Calculated properties

Within HSE06 hybrid DFT, the Re_Ga defect in monoclinic Ga₂O₃ (charge +1, spin 3/2, on the Ga site with 6 O at a mean 2.00 Å, about Cs symmetry, nucleus: Ga with 4 O at 1.82 to 1.89 Å, 3.37 Å from the atom with the most spin) is found to have a nuclear quadrupole coupling constant (NQCC) of gallium-69 of 20.1 MHz, an asymmetry parameter η of 0.06, a net unpaired spin inside the atomic Voronoi polyhedron of 0.005 electrons, an atomic s spin population ρ_s (PAW sphere) of 0.003 electrons, a local p-channel spin population (PAW-sphere projection) of 0.003 electrons and a N_d↑ − N_d↓ in the atom's PAW sphere of 0.001 electrons.

Within r2SCAN meta-GGA, boundary diffusion of Ag in hcp Ru along the (101̄2)[12̄10] symmetric tilt boundary (remark: this method missed its lab check) is found to have a migration energy of the Ag–vacancy pair on Ru sites along [12̄10] of 2.66 eV and a migration energy of the Ag–vacancy pair on Ru sites along [101̄1̄] of 3.33 eV.

An In atom (bonded to 6 O; 3.16 Å from the defect) at an O vacancy (charge 0; the missing O was bonded to 1 Ga and 3 Zn; nearest metals Zn at 1.6 Å, Ga at 1.7 Å, Zn at 2.3 Å, Zn at 2.5 Å and In at 3.2 Å) in amorphous In-Ga-Zn-O (In:Ga:Zn = 3:2:1) was studied in HSE06 on r²SCAN geometries (remark: such values missed their lab check, which had only other elements; a learned potential made the glass), where its nuclear quadrupole interaction constant C_Q(¹¹⁵In) equals 206 MHz.

vapor-phase SiCl₂ insertion into a bond of Ta(CH₃)₃Cl₂ producing Ta(SiCl₃)(CH₃)₃Cl was studied in PW6B95-D3(BJ)//ωB97X-D3(BJ) (remark: the same calculation in ωB97M-V missed its lab check on transition metals' reaction enthalpies), where its enthalpy of reaction at 298 K equals -80.9 kJ mol⁻¹.

a perovskite BaTiO₃/BaZrO₃ (111) superlattice (3 and 1 cation planes in turn, stress-free, space group Cm, pseudocubic axes a ≤ b ≤ c) was studied in r²SCAN+rVV10 (remark: not checked against measurements; functionals give different space groups), where its lattice constant a equals 4.037 angstrom, its unit-cell edge length b equals 4.040 angstrom, its cell parameter along the c axis equals 4.056 angstrom, its volume per f.u. equals 66.17 Å3, its mean octahedron–anion–octahedron bond angle equals 174.9 deg and its maximum absolute deviation of the lattice angles α, β, γ from 90° equals 0.1 deg.

The etch step (*O)3SiF + HF(g) + H2O(g) → (*O)2SiF2 + *OH + H2O(g) (HF breaking the Si-O back bond, with H2O as the proton's relay; biaxially strained by +2%) on α-cristobalite SiO₂ cut along the (101) plane and hydroxylated to 4.9 Q³ Si–OH groups per nm² (computational cell spanning 1.70 nm² in the surface plane) was studied in HSE06-D3(BJ)//r²SCAN+rVV10 with a CCSD(T) cluster correction (remark: not checked against measurements; a better way to the gas may need less), where its energy required to desorb the volatile reaction product equals 0.54 eV.

the first transition state in the aqueous cleavage of the Si-O bond of Si(OH)3-OB(OH)2 (a cluster model of borosilicate glass) by HF2⁻ with NH4⁺ (3 further explicit waters, etchant at 1 mol/L, its parts already together, associative path; at this point: Si-F forms) was studied in B3LYP-D4/C-PCM, where its distance between the central Si and the leaving O equals 1.666 angstrom, its absolute value of the imaginary frequency equals 163 cm⁻¹, its forming Si–F bond distance equals 2.192 angstrom and its bond angle between the attacking and departing groups equals 177 deg.

Within ωB97M-V/C-PCM//B3LYP-D4, NH₂O⁻-mediated Ge–Si bond scission in the SiGe model cluster GeH₂(OH)-SiH₃ in water (3 additional explicit water molecules, 1 M etchant, associative mechanism) (remark: this method missed its lab check; ωB97M-V's barriers for Ge and SiGe are far above those from measured etch rates) is found to have an effective activation Gibbs energy at 25 °C (maximum rise above the lowest preceding minimum, reactants included) of 73.9 kJ mol⁻¹ and a decadic logarithm of the Eyring–Polanyi rate per bond in s⁻¹ at 25 °C with etchant at 1 mol dm⁻³ of -0.2.

Within HSE06 hybrid DFT, W on Ga's site with added H near the interface of amorphous SiO2 on β-Ga2O3(-201) (β-Ga₂O₃, 2.6 Å from interface 1) (remark: one site in one model) is found to have a net spin magnetic moment in charge state 0 of 2 μB and a peak single-atom spin from Hirshfeld population analysis, on W, in the 0 charge state of 1.51 μB.

the reaction RuCl2(CO)3* + H* → RuCl(CO)3* + HCl* on Ru/Si-terminated CsCl-type RuSi(110) precovered with 10.3 H per nm² (0.97 nm² of surface per periodic cell) was studied in rev-vdW-DF2 (remark: this method missed its lab check on clean surfaces' barriers; an adsorbed state may be short-lived), where its E_a relative to separately adsorbed reactants equals 1.35 eV.

Ge on P's site in InAl3P4 (P-43m) (an ordered alloy) was studied in r2SCAN meta-GGA, where its Bader charge on Ge for defect charge state q = 0 equals -1.69 e and its Bader charge on Ge for defect charge state q = -1 equals -1.91 e.

Within r²SCAN molecular dynamics, the recoil ejection of F from the surface of Si(110):H (1 H per top Si) after H → F exchange at 4.8 sites/nm² (single recoil event of 7.096 eV, F knocked outward at 0° to the surface normal, starting 0.01 Å below the highest atom, 1 F-Si bond to the substrate, 1.25 nm² supercell at 0 K) is found to have a magnetization integrated over the atomic spheres of the F at 6.57 fs of 0.00 μB, a magnetization integrated over the atomic spheres of the F at 14.18 fs of 0.00 μB, a magnetization integrated over the atomic spheres of the F at 23.05 fs of 0.00 μB, a magnetization integrated over the atomic spheres of the F at 33.55 fs of 0.40 μB, a magnetization integrated over the atomic spheres of the F at 47.05 fs of 0.51 μB and a magnetization integrated over the atomic spheres of the F at 63.55 fs of 0.56 μB.

Within LAK on r²SCAN geometries, a Ga atom (bonded to 4 O; 2.78 Å from the defect) at an O vacancy with one H 2.9 Å away (charge -1; as H on metal; the missing O was bonded to 3 In; the metals nearest to the vacant site are In at 1.9 Å, In at 1.9 Å, In at 2.0 Å, Zn at 2.9 Å and Ga at 3.5 Å) in amorphous InGaZnO₄ cooled from the melt at 3 K/ps (remark: such values missed their lab check; a learned potential made the glass; metals trap two of the electrons, and in HSE06 such forms are almost never as stable as charge +1; includes a lasting rearrangement of the glass) is found to have a ⁷¹Ga quadrupolar coupling constant C_Q of 16.1 MHz.

A Si atom (in SiH; bonded to H, and to 3 Pd of the surface) of the adsorbed product of the step SiH4 → SiH3* + H* on bare Pd(111) (coverage 0.95 per nm²) was studied in r²SCAN on r²SCAN+rVV10 geometries (remark: the product may have lower forms), where its Q_Bader of Si (ground state) equals 2.03 e, its final-state partial charge on Si from Bader analysis, including the charge of the core hole equals 0.75 e and its Bader electron gain ΔN of the adsorbate in response to core ionization (overestimates the transferred charge) equals 1.94.

An O atom (bonded to 1 In and 3 Ga; 3.07 Å from the defect) at an O vacancy holding one H (charge +1; as H on metal; the missing O was bonded to 1 In, 1 Ga and 1 Zn; nearest metals Ga at 1.9 Å, In at 2.1 Å, Zn at 2.2 Å, Ga at 3.5 Å and Zn at 3.6 Å) in amorphous In-Ga-Zn oxide (In:Ga:Zn = 1:4:1) was studied in r2SCAN meta-GGA (remark: such values missed their lab check; a learned potential made the glass), where its ¹⁷O quadrupolar coupling constant C_Q equals 2.89 MHz and its electric field gradient asymmetry parameter equals 0.26.

A Zn atom (bonded to 4 O; 3.74 Å from the defect) at interstitial H (charge +1; as a hydroxyl; nearest metals Ga at 2.6 Å, Ga at 2.6 Å, In at 2.7 Å, Zn at 2.8 Å and Ga at 2.8 Å) in amorphous In-Ga-Zn-O (In:Ga:Zn = 2:3:1) was studied in r2SCAN meta-GGA (remark: such values missed their lab check; a learned potential made the glass; includes a lasting rearrangement of the glass), where its ⁶⁷Zn NQCC (C_Q) equals 27.3 MHz and its electric field gradient asymmetry parameter equals 0.85.